{"compound": "Se substituting for Ge in the amorphous layer at the Ti0.50(Si,Ge)0.50/Si0.5Ge0.5 interface (site 5, coordinated by 4 Ti, 1 Ge and 1 Si, sample 5)", "method": "PET-MAD (a learned potential, unrelaxed)", "segregation energy ΔE_seg vs. bulk [eV]": -3.22}
{"compound": "Σ3(111) grain boundary in Cu with C in hole 2 and C in hole 3 and its roomy atom taken out and its tight atom taken out, in a 2-fold cell", "method": "PET-MAD (a learned potential)", "per-defect segregation energy [eV]": -0.623, "grain boundary formation energy [J m-2]": -0.142, "volume expansion per unit boundary area [angstrom]": 3.95}